First-principles data

PBEsol on HSE06 geometries predicts that a Si–Zn defect pair (Si(Ga)–Zn(Ga)) in monoclinic gallia (charge +1, spin 1/2, on the Ga site with 4 O at a mean 1.84 Å and the Ga site with 4 O at a mean 1.84 Å, about C1 symmetry, nucleus: Ga with 4 O at 1.81 to 1.91 Å, 1.91 Å from the atom with the most spin) has a ⁶⁹Ga quadrupole coupling constant of 23.6 MHz and a spin-up minus spin-down electron count in the atom's Voronoi cell of -0.003 electrons.
r2SCAN on HSE06 geometries gives a Li–O defect pair (Li(Ga)–O(N)) in wurtzite gallium mononitride in P6₃mc (charge +1, spin 1, about C1 symmetry, nucleus: Ga with 4 N at 1.93 to 1.95 Å, 1.95 Å from the atom with the most spin, the 3rd highest in isotropic coupling's size of 3 such) a ⁶⁹Ga quadrupole coupling constant of 11.3 MHz and a spin-up minus spin-down electron count in the atom's Voronoi cell of -0.004 electrons.